{"compound": "SrTl3", "space_group": "Pm-3m", "system": "(111) surface, 14.1 Å film", "method": "optB88-vdW", "work function φ [eV]": 3.6}
{"compound": "Ba₂AgSi", "space_group": "R3m", "system": "(112̄0) slab, thickness t = 4.6 Å", "method": "HSE06 hybrid DFT", "work function φ [eV]": 2.4}
{"compound": "AuAg2Sn4", "space_group": "C2/m", "system": "(001) surface, 16.6 Å film", "method": "r2SCAN meta-GGA", "work function φ [eV]": 4.2}
{"compound": "ReB2-type ruthenium diboride", "system": "(101̄0) slab, thickness t = 5.0 Å", "method": "r2SCAN meta-GGA", "work function φ [eV]": 4.9}